r2SCAN meta-GGA predicts that the (201) surface of CrCoSi (Pnma) has a surface formation energy of 2.50 J/m2. r2SCAN meta-GGA gives the Sn5AuAs4 (112) surface (I4/mmm) a surface formation energy of 0.43 J/m2.